Simulation summary

We ran PBEsol, harmonic on LuCuO2 [R-3m] (element: Cu) and found that its Cu RMS thermal displacement per Cartesian direction at 298 K from PBEsol is 0.128 Å.